Calculated properties

antiferrodistortive STO, substitutional vanadium on the Ti site, charge 0, spin 1/2, about C1 symmetry, nucleus: O with 2 Ti at 1.90 to 2.00 Å and 2 Sr at 2.69 to 2.72 Å, 4.29 Å from the atom with the most spin, mean of 2 alike; DD-PBE0 on HSE06 geometries (remark: some of the distortion may be the host's own); isotropic ¹⁷O hyperfine constant A_iso: -0.23 MHz; ¹⁷O dipolar hyperfine coupling T (A∥ = a_iso + 2T): -0.55 MHz; e²qQ/h for ¹⁷O: -1.04 MHz; net spin within the atom's Voronoi cell: 0.003 electrons
uncovered (111) face of rhodium, loss peak (mostly the symmetric B-F stretch of F bonded to B) in the infrared difference spectrum (after less before, reacting groups only, field normal to the surface, 20 cm-1 line width) of the step F* + BF2* → BF3 (earlier: BF3 dissociates at its bond to F), 1.0 nm² cell; r²SCAN+rVV10 (remark: not checked against measurements; the product may have lower forms); loss of infrared intensity per cell, expressed as that of a single line of equal height: 130 km/mol
a-InGaO (In:Ga = 3:1), In atom (bonded to 5 O; 2.55 Å from the defect) at interstitial H (charge +1; as a hydroxyl; nearest metals In at 2.4 Å, In at 2.6 Å, In at 2.6 Å, In at 2.8 Å and In at 2.9 Å); r2SCAN (remark: not checked against measurements; a learned potential made the glass; without the cell's charged background, about 0.2 eV higher per unit of positive charge; with the core hole its sign may differ); In 1s binding energy shift in the initial-state approximation, relative to the In mean in the pristine film: 0.33 eV; initial-state chemical shift of the In 1s XPS binding energy from the same atom's defect-free value: 0.06 eV
Ta(OH)Cl4 + H2O → Ta(OH)2Cl3 + HCl (gas-phase protonolysis); CCSD(T)//ωB97X-D3(BJ) (remark: the same calculation in ωB97M-V missed its lab check on transition metals' reaction enthalpies); ΔrH(298 K): -4.2 kJ mol⁻¹
hydroxylated monoclinic HfO2(-111), with 2.3 terminal OH and 2.3 bridging OH per nm², band of the Hf-O stretch of OH bonded to two Hf (the lower in wavenumber of 2 such; one mode per cell) at the reacting site after the step O-H* + HfCl4 → O-HfCl3* + HCl, 1.3 nm² cell; PBEsol (remark: the product may have lower forms); d_avg of the bonds involved in the stretching mode: 2.143 angstrom
rutile tin dioxide, Ni_i center, charge +2, 2 unpaired electrons; HSE06; on-site IFC of Ni (softest axis): 7.1 eV/Å²; Ni self-force constant in the principal direction of intermediate stiffness: 13.6 eV/Å²; on-site force constant of Ni along the stiffest direction: 34.7 eV/Å²
uncovered (0001) face of cobalt, surface Co atom (bonded to 9 Co, and to Zn of the adsorbate; level with the adsorbate-free surface's top heavy atom; one of 3 alike) beside the adsorbed product of the step ZnEt2 → ZnEt* + Et*, coverage 1.19 per nm²; PBEsol ΔSCF on r²SCAN+rVV10 geometries (remark: its lab check passed, but had no case like this; its calibration, in a metal, may not carry over; the product may have lower forms; about the mean of a spin-split line); Co 2p3/2 binding energy (referenced to the Fermi level, calibrated to one measured line): 778.22 eV
HfB2 (hafnium diboride) [P6/mmm], Al diffusing interstitially; RPBE on r²SCAN geometries (remark: not checked against measurements); Em (3D): 4.31 eV; E_int − E_min, with E_int for the true interstitial and E_min for the lowest-energy form, on a host site: 3.99 eV; interstitial migration energy Em along a path that never takes a substitutional site: 0.32 eV